{"compound": "Ba3Au4Zn2", "space_group": "C2/m", "method": "r2SCAN", "average Bader volume per Ba atom [Å^3]": 27.3, "average Bader volume per Au atom [Å^3]": 32.0, "average Bader volume per Zn atom [Å^3]": 21.2}
{"compound": "K2HgSnSe4", "space_group": "I-42m", "method": "r²SCAN+rVV10", "average Bader volume per K atom [Å^3]": 20.4, "average Bader volume per Hg atom [Å^3]": 25.0, "average Bader volume per Sn atom [Å^3]": 19.9, "average Bader volume per Se atom [Å^3]": 34.6}
{"compound": "Eu₂As₆O₁₁", "space_group": "P1, #1", "method": "r2SCAN", "average Bader volume per Eu atom [Å^3]": 18.2, "average Bader volume per As atom [Å^3]": 17.2, "average Bader volume per O atom [Å^3]": 14.1}
{"compound": "MgFeSi2O6", "space_group": "C2/c", "method": "r²SCAN+U", "average Bader volume per Mg atom [Å^3]": 5.0, "average Bader volume per Fe atom [Å^3]": 9.4, "average Bader volume per Si atom [Å^3]": 2.8, "average Bader volume per O atom [Å^3]": 15.2}
{"compound": "sodium silver bismuth iodide (NaAg₂BiI₆)", "space_group": "R3, #146", "method": "r²SCAN+rVV10", "average Bader volume per Na atom [Å^3]": 10.1, "average Bader volume per Ag atom [Å^3]": 21.0, "average Bader volume per Bi atom [Å^3]": 24.5, "average Bader volume per I atom [Å^3]": 46.2}
{"compound": "WMoSi4", "space_group": "P4/mmm", "method": "r2SCAN", "average Bader volume per W atom [Å^3]": 15.2, "average Bader volume per Mo atom [Å^3]": 14.4, "average Bader volume per Si atom [Å^3]": 12.7}
{"compound": "Ca8Pd3Ag2", "space_group": "Cmmm", "method": "r2SCAN", "average Bader volume per Ca atom [Å^3]": 17.3, "average Bader volume per Pd atom [Å^3]": 41.5, "average Bader volume per Ag atom [Å^3]": 52.5}
{"compound": "Cs3La2NpTe6", "space_group": "C2/m", "method": "r²SCAN+rVV10", "average Bader volume per Cs atom [Å^3]": 41.0, "average Bader volume per La atom [Å^3]": 24.0, "average Bader volume per Np atom [Å^3]": 24.5, "average Bader volume per Te atom [Å^3]": 51.8}